Computed values

According to PBE0-D3(BJ)//ωB97X-D3(BJ), gaseous RuO2I (name: iododioxoruthenium) (remark: not checked against measurements; a ground state's spin is unsure) has an adiabatic ionization energy of 9.72 eV. According to rev-vdW-DF2//r²SCAN+rVV10, the reaction HF(g) → F(surface) + 1/2 H2(g) on diamond(100) slab with F surface coverage of 7.9 atoms per square nanometre, built from the bare (2×1) surface with symmetric dimers (1.01 nm² cell) (remark: r2SCAN+rVV10 missed its lab check on metals; r2SCAN+rVV10's magnetism here may be an artefact) has a mean reaction energy (from zero up to this coverage) of -1.05 eV. According to r²SCAN+rVV10, 2H-MoTe2 (monolayer, free-standing), defect: V_Te (remark: the carrier is lower when delocalised; such values missed their lab check) has a transition level above valence band (+1/0) of -0.56 eV, a transition level below conduction band (+1/0) of 1.73 eV and a transition level relative to the vacuum level (+1/0) of -5.63 eV. At the DD-PBE0 level, N_O in amorphous In-Zn oxide (In:Zn = 1:5) (mean over sites) (remark: a learned potential made the glass; not checked against measurements, and a related check on crystals missed) shows a transition level below conduction band (+1/-1) of 0.91 eV and a transition level above valence band (+1/-1) of 1.86 eV. According to r²SCAN+rVV10, a C atom (in C2H5; bonded to 3 H and C) of reacted ZnEt2 (split into C2H5Zn (on Ge) and C2H5 (on Si)) on Si0.5Ge0.5(100)-2×1 with 1 ML of H (one on every dimer atom) (coverage 0.82 per nm²) (remark: one random arrangement of the alloy; other products may be lower) has a bond length C-H of 1.09 Å, a bond length C-C of 1.53 Å and a height above the adsorbate-free surface's top heavy atom of 2.8 Å. According to RPBE, MoPt2 (Immm) (remark: not checked against measurements; the lattice has imaginary phonons at 295 K in one or more functionals) has a ballistic conductance per area (across the (111) plane) of 1.04 ×10¹⁵ S/m² and a ballistic conductance per area (mean over all planes) of 0.873 ×10¹⁵ S/m². According to ωB97X-D3(BJ), gaseous YCp (name: (cyclopentadienyl)yttrium) (remark: a ground state's spin is unsure) has a zero-point energy of 2.297 eV. At the HISS level, a threefold-coordinated C atom with one dangling bond and three Si neighbours, near the interface between Al2O3 and 4H-SiC(0001) (1.1 Å into the 4H-SiC from interface 2, the C face, (000-1), of 4H-SiC against Al2O3) (remark: one site in one model; the same calculation in HSE06 failed its lab check) shows an effective correlation energy U (charge 0) of 1.77 eV. According to ωB97M-V//r²SCAN+rVV10, the reaction O-H* + Ta(NtBu)(NMe2)3 → O-Ta(NHtBu)(NMe2)3* (Ta(NtBu)(NMe2)3 = (tert-butylimido)tris(dimethylamido)tantalum) on methylated amorphous SiO2 with 2.8 Si-CH3/nm² and 1.4 OH/nm² (model of SiOCH) (1.45 nm² cell) (remark: r2SCAN+rVV10 missed its lab check on barriers; one patch of a glass that a learned potential made; the slab may have a lower form) has an activation barrier (from the adsorbed state) of 0.49 eV and a transition-state energy (relative to the separated reactants) of -0.75 eV. According to GGA-PBEsol, CaPtGa (Pnma) (r2SCAN structure, axes b < a < c) has a mean Fermi velocity of 5.31 ×10⁵ m/s. According to r²SCAN+rVV10, an O atom (bonded to W) of gaseous tetrafluorooxotungsten (WOF4) (isolated molecule) has a bond length O-W of 1.68 Å. At the RPBE ΔSCF on r²SCAN+rVV10 geometries level, a Hf atom (bonded to 3 N and 5 C, and to 2 O of the surface) of intact adsorbed HfCp(NMe2)3 on Mo(110), with half a layer of O in threefold hollows (2×1) (coverage 0.89 per nm²) (remark: its lab check passed, but had no case like this; its calibration, in a metal, may not carry over; at best metastable, as a reacted form is lower; less sure for a transition metal in a compound) shows a core-level Hf 4f7/2 binding energy (from the Fermi level, calibrated to one measured line) of 16.21 eV. According to ωB97X-D3(BJ), gaseous Ni(CO)3(CNMe)⁻ (doublet, anion of: tricarbonyl(methyl isocyanide)nickel) (remark: the ion is at best metastable) has a zero-point energy of 1.885 eV. According to ωB97X-D3(BJ), gaseous Sn(allyl)⁻ (triplet, rearranged, anion of: (allyl)tin) has a zero-point energy of 1.864 eV. At the HSE level, an O vacancy with added 2 H near the interface of Si4O5N2 on Si(001) (0.3 Å into the amorphous Si4O5N2 from interface 1) (remark: one site in one model; not checked against measurements) shows a passivation reaction energy (negative if exothermic) exchanging atoms with H2 molecules (Fermi level at mid-gap of Si) of -0.58 eV. At the HSE level, beta-Si3N4 shows an on-site force constant of Si (softest direction) of 33.9 eV/Å², an on-site force constant of Si (intermediate direction) of 37.0 eV/Å² and an on-site force constant of Si (stiffest direction) of 39.3 eV/Å². At the r²SCAN-D4/SMD//B3LYP-D4 level, the Si(OH)2F-OSiH3 + 2 HF reaction (aqueous, Si-O cleavage, SiO2 cluster model) (3 further explicit waters, etchant at 1 mol/L, its parts already together, associative path) (remark: this method missed its lab check; the change with temperature is unreliable) shows a log10 of the Eyring rate per bond in s⁻¹ (80 °C, 1 mol/L of preassociated etchant) of 5.3. According to rev-vdW-DF2, a pseudomorphic Ta film on Pd(110) (remark: the same calculation in r2SCAN+rVV10 missed its lab check on wetting) has an energy per atom to add monolayer 1 from the unstrained bulk metal (negative if it wets) of 0.00 eV, an energy per atom to add monolayer 2 from the unstrained bulk metal of 0.10 eV, an energy per atom to add monolayer 3 from the unstrained bulk metal of 0.06 eV, a change in surface energy from the first monolayer, against the bulk metal of -0.01 J/m², a binding energy per atom of the first monolayer against free atoms (positive if bound) of 8.26 eV and an energy per atom to bury the first monolayer under the substrate's top layer of -1.30 eV. According to ωB97X-D3(BJ), gaseous AlI3⁺ (doublet, cation of: aluminium triiodide) has a Hirshfeld charge on the Al atom of 0.46 e, a least positive Hirshfeld charge on one I atom of 0.08 e, a most positive Hirshfeld charge on one I atom of 0.23 e, a Hirshfeld spin population on the Al atom of 0.01, a lowest Hirshfeld spin population on one I atom of 0.00 and a highest Hirshfeld spin population on one I atom of 0.50. At the CCSD(T)//ωB97X-D3(BJ) level, gaseous W(CO)2(PH3) (name: dicarbonyl(phosphine)tungsten) (remark: not checked against measurements) shows a vertical ionization energy of 7.39 eV, a vertical electron affinity of 1.44 eV, an adiabatic electron affinity of 1.55 eV and an anion vertical detachment energy of 1.56 eV. At the r²SCAN level, a Si dangling bond bonded to two C atoms and one N atom near the interface between nitrided SiO2 and 4H-SiC(11-20) (Δz = 0.7 Å into 4H-SiC from interface 2) (remark: one site in one model; the same calculation in HSE06 failed its lab check) shows a transition level above valence band of 4H-SiC (+1/0) of 0.93 eV and a transition level above valence band of 4H-SiC (0/-1) of 2.37 eV. At the transition-state theory on r²SCAN+rVV10 level, the reaction Ru(EtCp)2 → Ru(EtCp)* + EtCp* (Ru(EtCp)2 = bis(ethylcyclopentadienyl)ruthenium) at a full inhibitor layer of pyridine (bound by pyridine → C5H4N* + ½ H2; 4.7 per nm²), less one molecule per cell, on pristine W(110) (1.48 nm² cell, gas at 10 Pa) (remark: not checked against measurements; a product has no bond to the surface, and might desorb; a spectator ligand has slipped on or left its metal; from a constrained structure, not a true saddle; the inhibitors move aside, over an unknown barrier; the true top may be higher; with estimated vibrations) shows a log10 of the net rate per site in s⁻¹, ignoring competing reactions (150 °C) of -16.6, a log10 of the net rate per site in s⁻¹, ignoring competing reactions (250 °C) of -13.5 and a log10 of the net rate per site in s⁻¹, ignoring competing reactions (350 °C) of -11.5. At the rev-vdW-DF2 level, CHOH adsorbed on Si-terminated TaSi2(10-12) (remark: this method missed its lab check; the surface itself rearranges) shows a formation energy (against CH4(g), H2O(g) and H2(g)) of 1.39 eV. According to a collision-limit estimate on ωB97M-V//PBE0-D3(BJ), the gas-phase reaction AuMe3(NH3) → AuMe3 + NH3 (remark: not checked against measurements) has a log10 of an upper bound on the high-pressure rate constant in s⁻¹ (200 °C) of 5.3, a log10 of an upper bound on the high-pressure rate constant in s⁻¹ (300 °C) of 7.4 and a log10 of an upper bound on the high-pressure rate constant in s⁻¹ (400 °C) of 8.9.